Simulation summary

We ran optB88-vdW on rev-vdW-DF2 geometries on an ordered monolayer of the carboxylic acid C7H6O2 (R-COOH → RCOO* + H*, R = phenyl, H* on a surface anion) on uncoated rutile-phase GeO₂(110) (coverage 2.8 molecules nm⁻², 1 per surface cell) (remark: not checked against measurements; sensitive to the slab's thickness) and found that its energy change per molecule on reaction of the gas with the uncoated surface (negative if energy is released) is -2.38 eV.
We ran rev-vdW-DF2 on CH₃OH on Ru(101̄5) at an initial Cp coverage of 1.8 nm⁻² (slab cell with a surface area of 1.69 nm²) and found that its q_ads (Bader) is -0.03 e, its adsorption-induced work function shift Δφ is -0.12 eV and its largest harmonic frequency of the adsorbed species is 3185 cm^-1.
When dissociation of adsorbed Si₂H₆ into SiH₃SiH₂* and H* on Si-terminated NiSi₂(111) bearing 5.2 CH₂CHCH₂ per nm² (slab cell with a surface area of 1.15 nm²) is calculated with rev-vdW-DF2 (remark: not checked against measurements; the surface itself rearranges; the layer rearranges into a lower form than its reference; the layer rearranges into a higher form than its reference, and a lower one may exist; the layer has a lower arrangement that the search missed; the search may have missed a lower arrangement of the layer), the ΔE of reaction with adsorbates at infinite separation is -0.17 eV.
When Ni on Ga's site in Ga3AlP4 in P-43m (an ordered alloy, with the pure elements as reservoirs) is calculated with HSE06 (remark: a hybrid suits this metal reservoir poorly; not checked against measurements), the formation energy (EF = Eg/2) is 1.15 eV, the thermodynamically stable charge state at EF = E_VBM + Eg/2 is -1 e, the defect formation energy at the valence band maximum (q = 0) is 1.77 eV, the defect formation energy at the valence band maximum (q = -1) is 2.29 eV and the defect formation energy at the valence band maximum (q = -2) is 3.95 eV.
We ran LDA on r²SCAN+rVV10 geometries on the Mo/o-Hf₀.₅Zr₀.₅O₂/Mo stack in short circuit ((001)-oriented Pca2_1 film, (110)-oriented metal) (8 cation planes, ordered alloy, bcc Mo strained to the film, abrupt single-domain model, polarization relative to cubic fluorite, pointing from bottom to top, one extra O atom between cation planes 1 and 2 from the bottom, one per 79 Å², neutral cell) (remark: not checked against measurements; the defect may be spread over several sites) and found that its defect formation energy of the additional O, from O₂ at 0 K, without corrections is -2.44 eV.
We ran HSE06 on a near-interface V_Si in the ZrO₂/SiO₂/Si(001) gate stack (on the Si side, 7.2 Å from interface 1 (SiO₂ on the top (001) face of Si), site with 4 Si nearest neighbors) (remark: one site in one model; the defect moves or rebonds away from this site; this method missed its lab check) and found that its A_iso(29Si) of the atom with the highest spin population, q = -1 is -296.5 MHz.
We ran r²SCAN molecular dynamics on the recoil ejection of Cu from the surface of initially bare Cu(111), then modified (added H: 18.2 per nm²) (kick along the outward normal to the Cu atom, which has 9 Cu-Cu and 3 Cu-H bonds to the surface and lies 0.85 Å below the highest atom, 0.66 nm² cell at 0 K, one trajectory after a recoil of 5.688 eV) and found that its local magnetic moment in the atomic spheres of the Cu at 13.95 fs is 0.00 μB, its local magnetic moment in the atomic spheres of the Cu at 24.95 fs is 0.00 μB, its local magnetic moment in the atomic spheres of the Cu at 38.15 fs is 0.00 μB, its local magnetic moment in the atomic spheres of the Cu at 53.55 fs is 0.00 μB, its local magnetic moment in the atomic spheres of the Cu at 71.15 fs is 0.00 μB and its local magnetic moment in the atomic spheres of the Cu at 93.15 fs is 0.00 μB.
When the reaction Si-O + NH3 → Si-NH2 + H-O of one molecule with one Si-O bond in non-crystalline ZrSiO₄ (one site chosen for a low-lying TS, bond length 1.67 Å, attacked Si neighbors: 4 O, leaving O neighbors: 1 Si + 2 Zr, angles to the bond: 98°, 105°) is calculated with r²SCAN+rVV10 (remark: not checked against measurements; a learned potential made the glass; other bonds change too; the search is unsure in glasses with a metal), the energy of the pre-reaction complex relative to the gas-phase molecule and the bare glass is -1.13 eV.
We ran rev-vdW-DF2//r²SCAN+rVV10 on the etch step (*Si)2SiI2 + I2(g) → (*Si)SiI3 + *SiI (I2 breaking the Si-Si back bond; once the site has reacted with 1 HI) on hydrogen-terminated silicon (111) with one Si-H bond per top-layer atom (A_cell = 1.15 nm²) (remark: not checked against measurements; a ligand bridges two atoms, which the equation doesn't show; other bonds change too) and found that its ΔE (separated reactants → product) is 1.01 eV.
We ran HSE06-D3(BJ)//r²SCAN+rVV10 on the reaction La-O-H* + InMe3 → La-O-InMe2* + CH4 (next cycle's ligand exchange; following O-H* + LaCp3 → O-La(C5H5)2* + CpH and then O-La(C5H5)2* + H2O → O-La(C5H5)(OH)* + CpH and then O-La(C5H5)(OH)* + H2O → O-La(OH)2* + CpH; the grafted La is bonded to two O and two OH of the surface) on (101) face of α-cristobalite (SiO₂) bearing 4.9 single silanols (≡Si–OH) per square nanometre (A_cell = 1.63 nm²) (remark: the reference surface relaxed to a lower form; the starting fragment isn't quite the equation's) and found that its E_LUMO − E_vac of the slab after reaction, with any gaseous byproduct removed is -1.32 eV.
When the SiH₂Cl₂* → SiH₂Cl* + Cl* step on CsCl-type RuSi(110) with Ru/Si termination and 16.5 Ru atoms nm⁻² of precoverage (slab cell with a surface area of 0.97 nm²) is calculated with harmonic transition-state theory on rev-vdW-DF2 (remark: this method missed its lab check on clean surfaces' barriers; the program warned about an electronic state; an adsorbed state may be short-lived; it may split as it lands; the surface itself rearranges; a lower path, on which other bonds change too, may exist; the path may rise further; only an estimate, as no saddle converged), the log10(k1/s⁻¹), forward step, T = 200 °C is 7.4, the log10(k1/s⁻¹), forward step, T = 300 °C is 8.4 and the log10(k1/s⁻¹), forward step, T = 400 °C is 9.1.
We ran r²SCAN ΔSCF on r²SCAN+rVV10 geometries on an N atom (bonded to 2 C and Ta, and to Hf of the surface; N-C 1.49 Å, N-Ta 2.08 Å, N-surface Hf 2.36 Å) of intact adsorbed Ta(NMe2)5 on fluorinated monoclinic HfO2(-111), with 18.3 F per nm² (coverage 0.76 per nm²) (remark: its lab check passed, but had no case like this; the surface is metastable, as it has a lower form; a bond of the surface opens) and found that its binding energy Eb of the nitrogen 1s level with respect to the vacuum level of the surface without adsorbates (calibrated to one measured line) is 406.35 eV.
When the band of the wag of NH2 bonded to Hf and Si (the highest in wavenumber of 3 such; one mode per cell) at the reacting site after the step N-HfCl3* + N2H4 → N-HfCl2(NHNH2)* + HCl (earlier: HfCl4 binds at N-H and loses Cl as HCl) on β-Si3N4(0001) with 6.0 NH2 and 6.0 NH per nm² (1.5 nm² cell) is calculated with PBEsol (remark: not checked against measurements; the product may have lower forms; rough, from few k-points), the total in-plane IR intensity per cell (both components added) is 210 km/mol.
When antiferroelectric orthorhombic (Pbca) HfO₂ doped with nitrogen at 3.12% of the anion sites and compensated by vacancies at 1.56% of the oxygen sites (epitaxially matched to polar-phase (111) at -2% in-plane biaxial strain, oriented to minimize its own energy, Hf₃₂O₆₁N₂ cell) is calculated with r²SCAN+rVV10, the effective coordination number (ECN) of Hf is 6.7, the mean interatomic distance from Hf to its bonded neighbors is 2.119 angstrom, the effective coordination number (ECN) of O is 3.4, the mean interatomic distance from O to its bonded neighbors is 2.118 angstrom, the effective coordination number (ECN) of N is 3.9 and the mean interatomic distance from N to its bonded neighbors is 2.106 angstrom.
When the reaction Al(CH3)3* → Al(CH3)2* + CH3* on Al/Ni-terminated NiAl(110) precovered with 2.4 dmap per nm² (1.64 nm² cell, dmap: 1-dimethylamino-2-propoxide) is calculated with RPBE//rev-vdW-DF2 (remark: the layer has a lower arrangement that the search missed; the saddle has no imaginary mode on a rigid slab; the reactant is unbound in this method, so this means little), the ETS − EIS, with the adsorbed reactant as initial state is 1.00 eV.
We ran HSE06 on an O vacancy with added H near the interface of amorphous SiO2 on amorphous InGaZnO4 (model 2) (1.2 Å into the amorphous InGaZnO4 from interface 1) (remark: one site in one model; the defect moves or rebonds away from this site; a lower state of another sort isn't counted; an unsure charge correction; a lower structure may be missing; the passivant doesn't stay bonded at the defect; its depth differs with its charge; not checked against measurements) and found that its energy released on binding a free H atom, with the Fermi level at the valence-band maximum of amorphous InGaZnO₄ is 5.15 eV, its binding energy Eb referenced to an isolated H atom, positive for a bound state, for the Fermi level at the middle of the amorphous InGaZnO₄ band gap is 3.84 eV and its dissociation energy for release of a free H atom, EF = E_CBM of a-InGaZnO₄ is 2.52 eV.